Simulation summary

antiferrodistortive TiSrO₃ by DFT (PBEsol) => energy relative to the P4/mbm structure -1.53 meV/atom